Computed values

Formula  Space group  System  Functional  Result
GaAl<sub>2</sub>N<sub>2</sub>As  P1  neutral aluminum-on-arsenic antisite (site 2 of 2), supercell size: 24 atoms  r2SCAN+SOC  near-Fermi-level density of states (DOS, window half-width ≈ 0.4 eV) 0.097 states/eV per atom
CoPt<sub>3</sub>Cu<sub>4</sub>  P-1  -  WC  magnetic moment 0.24 μB/atom